Ca2N (space group R-3m) | r2SCAN | E_form -0.91 eV/atom
hexagonal TaVC2 (space group P-6) | PBEsol | E_form -0.03 eV/atom
hexagonal AlNb (space group P-6m2) | PBE | E_form -0.19 eV/atom
orthorhombic Ir2MoTaSi2 (space group Pmc2_1) | PBE (remark: doubtful) | E_form -0.67 eV/atom
monoclinic Al3Ag (space group C2/m) | PET-OMAD-S (machine-learned potential) | E_form -0.03 eV/atom
monoclinic MgCaH4 (space group P2_1/m) | PBE+D4 (remark: doubtful: it includes the strain energy of another functional's geometry) | E_form -0.42 eV/atom
monoclinic NbScY2O7 (space group Cm) | PBE | E_form -3.34 eV/atom
tetragonal SiS2 (space group I-42d) | MS2 (remark: doubtful: it includes the strain energy of another functional's geometry) | E_form -0.69 eV/atom [lab value: SiS2 (Ibam): formation enthalpy -250.6 kJ/mol (298 K)]
α-PbO (space group P4/nmm) | rev-vdW-DF2 | E_form -1.24 eV/atom [lab value: formation enthalpy -1.126 eV/atom (litharge, 298 K)]
orthorhombic SnZrSiGeO8 (space group Pmmm) | PBE (remark: doubtful: it includes the strain energy of another functional's geometry) | E_form -2.01 eV/atom
monoclinic Al2Ga3N5 (space group Cm) | LDA (remark: doubtful: it includes the strain energy of another functional's geometry) | E_form -1.15 eV/atom
tetragonal Al2CuNi (space group P4/mmm) | PBEsol (remark: doubtful: it includes the strain energy of another functional's geometry) | E_form -0.46 eV/atom
monoclinic Sb4Se3Te3 (space group Pm), 2D sheet, layer number N = 1 | PBE+D3(BJ) | E_form -0.10 eV/atom
rhombohedral In5P4Sb (space group R3m) | vdW-DF-cx (remark: doubtful: it includes the strain energy of another functional's geometry) | E_form -0.12 eV/atom
cubic MnLi6Cl8 (space group Fm-3m) | RPBE (remark: doubtful: it includes the strain energy of another functional's geometry) | E_form -1.63 eV/atom
monoclinic NbTaCl8 (space group C2) | LDA (remark: doubtful: it includes the strain energy of another functional's geometry) | E_form -1.52 eV/atom